First-principles data

At the LAK on r2SCAN geometries level, a Ga atom (bonded to 4 O; 3.93 Å from the defect) at an O vacancy holding two H (charge 0; as two H on metals; the missing O was bonded to 1 In, 1 Ga and 2 Zn; nearest metals Ga at 1.8 Å, Zn at 2.0 Å, In at 2.2 Å, Zn at 2.3 Å and In at 3.6 Å) in InGaZnO4 (amorphous, quench rate = 270 K/ps) (remark: such values missed their lab check; a learned potential made the glass) shows a ⁷¹Ga C_Q of -16.7 MHz.